Calculated properties

Task: estimate the r2SCAN result for TlPaO4 (#166).
Answer: mass density 10.39 g/cm^3, energy relative to competing phases 23 meV atom⁻¹ and cohesive energy per atom 5.85 eV/atom

Q: What does HSE06 give for Hg2Nb2O6Se (#227)?
A: The calculated minimum direct energy gap is 3.57 eV and the calculated band gap including spin-orbit coupling is 3.14 eV.

Task: estimate the r2SCAN+rVV10 result for AgBiCdSe3 (#156).
Answer: net spin moment 0.00 μB/atom

Q: What does r2SCAN+rVV10 with independent particles and HSE06's gap give for Rb2Sn2S5 (#63)?
A: The absorption coefficient at 589 nm is 0.00 per μm.

Task: estimate the HSE06 result for ThNF (#129).
Answer: ε(0) 19.7

Task: estimate the r2SCAN result for NiBi2 (#12).
Answer: net spin moment 0.00 μB/atom

Task: estimate the r2SCAN, for the best-conducting or the mean polarisation result for NaAgSb (F-43m).
Answer: energy of the lowest-lying plasmon mode for the most conducting or the mean polarization 2.32 eV

Task: estimate the r2SCAN, of the electrons alone, at long wavelengths result for BaCaOsH6 (F-43m).
Answer: refractive index 2.061 and birefringence 0.000

Task: estimate the HSE06 result for LiRhSe2 (P-3m1).
Answer: calculated bandgap energy 1.31 eV

Task: estimate the r2SCAN result for BeCN2 (#7).
Answer: high-frequency dielectric constant ε∞ (r2SCAN) 4.26

Q: What does PBEsol give for MgAg2 (#63)?
A: The room-temperature resistivity is 3.5 μΩ-cm.

Q: What does HSE06 give for MgGaF3 (#160)?
A: The calculated minimum direct energy gap is 4.91 eV.

Q: What does r2SCAN give for ScHfN2 (P4/mmm)?
A: The lowest principal plasma energy is 6.71 eV, the planar-surface αs is 24 %, the plasmonic figure of merit −ε′/ε″ at 633 nm is 6.35, the reflectivity at 633 nm is 90 %, the reflectance difference between polarizations at 633 nm is 6 points and the principal plasma energy ratio ħω_p,mid/ħω_p,max is 1.

Task: estimate the r2SCAN result for TaP (I41md).
Answer: mean absorption cross section per unit volume of a small sphere in water at wavelengths from 400 to 700 nm 10.1 μm² per μm³

Task: estimate the an optimally tuned hybrid (PBE-based) result for KAgSc2O4 (#164).
Answer: tuned amount of Fock exchange in the short range 27.1 % and mean-square spread of the Wannier orbital chosen for optimal tuning 1.20 Å²

Task: estimate the r2SCAN result for Na11Hg2Cd2 (Cmm2).
Answer: cell volume per atom 31.5 Å3/atom